Compound  Symmetry  Case  observed  Method  Remark  Result
InSbTe  Pnma  (001) facet  -  r2SCAN+rVV10  -  ionization potential 5.39 eV
MgZrOsSn  F-43m  -  -  r2SCAN+rVV10  -  volume per atom 17.7 A^3/atom
Be2Si8C9  P-4m2  -  -  r2SCAN  -  bulk modulus B 224 GPa
Zr<sub>5</sub>Al<sub>3</sub>C  P6<sub>3</sub>/mcm  (10-10) facet  -  r2SCAN  -  surface formation energy 1.70 J m⁻²
2H-SiC  P63mc  temperature: 300, grain: 20  SiC (6H, P63mc): thermal conductivity 4.9 W/(cm K) (in the basal plane, 298 K)  r2SCAN+rVV10  -  largest principal value of the r2SCAN BTE lattice thermal conductivity tensor at room temperature 510.44 W m-1 K-1; isotropic average of the lattice thermal conductivity tensor at room temperature without isotopic disorder (phonon Boltzmann equation, r2SCAN meta-GGA) 550.17 W m-1 K-1; four-phonon scattering rate of heat-carrying phonons normalized to their total rate at room temperature (Boltzmann equation, r2SCAN functional) 1.0 %; mean free path above which phonons carry half of the heat at room temperature (Boltzmann transport, r²SCAN) 950.0 nm; lattice thermal conductivity κ<sub>a</sub> at room temperature from r2SCAN BTE calculations 510.44 W m-1 K-1; b-axis κ<sub>l</sub> at room temperature obtained by solving the BTE with the r²SCAN functional 510.44 W m-1 K-1
Al3B8  Pmmm  -  -  r2SCAN  -  formation energy 0.05 eV per atom
ZnMoO<sub>2</sub>  P4<sub>2</sub>/mmc  temperature: 300  -  Boltzmann equation in r2SCAN+U  without scattering by spins  average κ<sub>lat</sub> (r2SCAN+U, 300 K) 18.8 W m-1 K-1; r2SCAN+U BTE phonon thermal conductivity κ<sub>ph</sub> in the direction of poorest heat conduction at room temperature 18.61 W m-1 K-1; r2SCAN+U Boltzmann-transport phonon thermal conductivity anisotropy factor (highest/lowest direction) at room temperature 1.02
NiV<sub>2</sub>O<sub>6</sub>  C2/m  -  -  HSE06, on the structure from r2SCAN+U  -  high-frequency dielectric constant 4.99
ZnTiMoO6  R3  -  -  HSE06  -  formation energy -2.19 eV per atom
LiAlGe<sub>2</sub>Si<sub>5</sub>As<sub>2</sub>  C2/m  -  -  r2SCAN  -  volume per atom 21.4 A^3/atom
chalcopyrite CaGeN<sub>2</sub>  -  (310) facet  -  r2SCAN  may be polar  surface formation energy 1.68 J m⁻²
Ca<sub>4</sub>NdO<sub>5</sub>  C2/m  -  -  r2SCAN  -  formation energy -3.12 eV per atom